Simulation summary

[harmonic transition-state theory on rev-vdW-DF2] reaction Ru(acac)3* → Ru(CH3C(O)CHC(CH2)O)(acac)2* + H* on Ru(0001) precovered with 5.0 O per nm², 1.59 nm² cell, acac: acetylacetonate (remark: this method missed its lab check on clean surfaces' barriers; may be too fast, as any rise to the separated fragments isn't counted): decadic logarithm of the forward rate coefficient in s⁻¹ at 200 °C = 12.1, decadic logarithm of the forward rate coefficient in s⁻¹ at 300 °C = 12.2, decadic logarithm of the forward rate coefficient in s⁻¹ at 400 °C = 12.2
[harmonic transition-state theory on r2SCAN+rVV10//rev-vdW-DF2] the reaction cyclo[CCCH(O)CCHCH]* → CCHCHCCCHO* on Mo(111) (remark: the same calculation in rev-vdW-DF2 missed its lab check on barriers): decadic logarithm of the forward rate coefficient in s⁻¹ at 200 °C = 11.2, decadic logarithm of the forward rate coefficient in s⁻¹ at 300 °C = 11.5, decadic logarithm of the forward rate coefficient in s⁻¹ at 400 °C = 11.8, log10(k_−1/s⁻¹), reverse step, T = 300 °C = -1.0
[harmonic transition-state theory on r2SCAN+rVV10//rev-vdW-DF2] the reaction SiC* → C* + Si* on Ir(111) (remark: the same calculation in rev-vdW-DF2 missed its lab check on barriers): decadic logarithm of the forward rate coefficient in s⁻¹ at 200 °C = 10.0, decadic logarithm of the forward rate coefficient in s⁻¹ at 300 °C = 10.4, decadic logarithm of the forward rate coefficient in s⁻¹ at 400 °C = 10.7, log10 of the reverse rate constant in s⁻¹ at 300 °C, per site at unit coverages = 4.7
[harmonic transition-state theory on r2SCAN+rVV10//rev-vdW-DF2] CH2NCH2* dissociation to CH2NCH* and H* on Mo/Si-terminated t-MoSi2(110) (remark: the same calculation in rev-vdW-DF2 missed its lab check on barriers): decadic logarithm of the forward rate coefficient in s⁻¹ at 200 °C = 7.6, decadic logarithm of the forward rate coefficient in s⁻¹ at 300 °C = 8.6, decadic logarithm of the forward rate coefficient in s⁻¹ at 400 °C = 9.3, log10 of the reverse rate constant in s⁻¹ at 300 °C, per site at unit coverages = 8.8